Computed values

Compound  Symmetry  System  Method  Result
Ti2Al2Hf2C5  R-3m  -  HSE03  average DOS within approximately ±0.4 eV of the Fermi level 0.215 states/eV per atom
intermetallic MgScRhPd  -  slab cut parallel to the (110) plane, ~11 Å thick  GGA-PBEsol  average DOS within approximately ±0.2 eV of the Fermi level 0.502 states/eV per atom
Zn2Al3  P-3m1  (11-20) surface, 9.8 Å film  rMS-RPBEl  computed electronic band gap 0.00 eV
Zr2Cu2GeSiP2  P-4m2  Na substituting for Zr, 1 in 8  GGA-PBEsol  average DOS within approximately ±0.4 eV of the Fermi level 0.242 states/eV per atom